DFT results

crystal & space group & theory & E$_{g}$^dir (QSGW) [eV] & experiment \\
\hline
sulvanite-type copper vanadium selenide & - & QSGW & 2.04 & - \\
Na$_{2}$PtSe$_{2}$ & Cmc2$_{1}$, orthorhombic & QSGW & 3.20 & - \\
BMg$_{2}$O$_{5}$Sc & Pbam, orthorhombic & QSGW & 9.58 & - \\
RuSeTe & P2$_{1}$3, cubic & QSGW & 1.38 & - \\
Cs2InBr5 & P4/mmm & QSGW & 5.16 & - \\
LaOSe & Cmce & QSGW & 3.01 & - \\
ZnTa$_{2}$O$_{6}$ (zinc tantalate) & P4$_{2}$/mnm, tetragonal & QSGW & 5.92 & ZnTa2O6 (Pbcn): band gap = 4.36 eV \\
AlSb (aluminum antimonide) & - & QSGW & 2.74 & smallest direct gap = 2.3 eV (zincblende, 295 K, critical point E0, electroreflectance) \\
GaAlTe2 & Cm & QSGW & 2.67 & - \\
TlYSe2 & P63/mmc & QSGW & 3.62 & - \\
antifluorite beryllium carbide & - & QSGW & 6.02 & - \\
CuGaGeTe$_{4}$ & I-4, tetragonal & QSGW & 1.39 & - \\